Simulation summary

crystal & space group & functional & result \\
\hline
titanium molybdenum silicide Ti$_{3}$Mo$_{2}$Si$_{3}$ & Amm2, #38 & r2SCAN, from the optical spectrum & intraband plasma frequency 2.03 eV \\
silver magnesium indium telluride AgMgInTe$_{3}$ & Cm, #8 & r2SCAN+rVV10 & formation energy -0.54 eV/atom \\